Simulation summary

Fm-3m VN(100) on Fd-3m MgAl2O4(100) by r²SCAN+rVV10 -> shortest distance across 1.91 Å